Simulation summary

## rhombohedral LaPd₄In₂Sn intermetallic (No. 166)
r²SCAN results
volume: 20.4 Å³ per atom

## tetragonal LaMnGa₆ intermetallic (No. 123)
r²SCAN results
energy of formation: -0.39 eV per atom

## La5Co2Ag (I4/mcm)
r²SCAN results
bulk modulus: 37 GPa

## monoclinic F2 O1 Sn1 (No. 4)
r²SCAN results
shear modulus: 45.0 GPa
Young's modulus: 115 GPa
Poisson ratio: 0.28
density: 5.72 g/cm³
hydrostatic bulk modulus: 80.4 GPa
universal anisotropy index: 0.70
experiment: F2 O1 Sn1 (cubic): density = 4.77 g/cm³